DFT results

## LiAl2TaW2N6 [Cmc21]
DD-RSH-CAM with spin-orbit coupling results
calculated DD-RSH-CAM minimum direct gap minus fundamental gap: 0.28 eV

## Zn$_{11}$Ni$_9$Al$_2$O$_{22}$(OH)$_2$ [C2/m]
r2SCAN+U results
D$_{calc}$: 6.24 g cm⁻³
energy above the convex hull of competing phases: 107 meV per atom

## FeGa$_7$(BAs$_4$O$_{16}$)(AsO$_4$)$_5$ [C2]
r2SCAN meta-GGA results
D$_{calc}$: 4.13 g cm⁻³
energy above the convex hull of competing phases: 15 meV per atom
cohesive energy of the solid: 4.57 eV/atom

## Cd$_2$Zn$_4$(NH$_2$)$_3$F$_9$ [P2$_1$]
HSE06 hybrid DFT results
V/N: 12.7 Å^3/atom

## titanium tantalum tungsten carbide (Ti$_2$TaW$_2$C$_5$) [P6$_3$/mmc]
r2SCAN meta-GGA results
formation energy from the elements: -0.62 eV/atom

## WReON3H2 [Pm]
r2SCAN+rVV10 results
formation energy from the elements: -0.75 eV/atom

## HfH2S [Pmmn], (011) surface
r2SCAN meta-GGA results
surface energy: 0.62 J/m2

## Mg5Sc2O8 [Immm]
HSE06 hybrid DFT results
calculated band gap: 5.85 eV

## zinc titanium sulfide (Zn$_{12}$TiS$_{13}$) [R3]
HSE06 hybrid DFT results
remark: the magnetic order is undecided
magnetization M: 0.08 μB per atom

## lithium magnesium gallium telluride (LiMg$_3$Ga$_3$Te$_8$) [Pc]
derived from HSE06, and from the study of doping limits (r2SCAN, against HSE06's band edges) results
doping-limit window width: 0.70 eV

## NbInAl$_2$ intermetallic [I4/mmm], (112) slab
DFT (PBEsol) results
E$_{vac}$ − E$_F$: 4.29 eV

## Zr$_2$Sn intermetallic [Pnma], (012) slab
r2SCAN meta-GGA results
E$_{vac}$ − E$_F$: 3.69 eV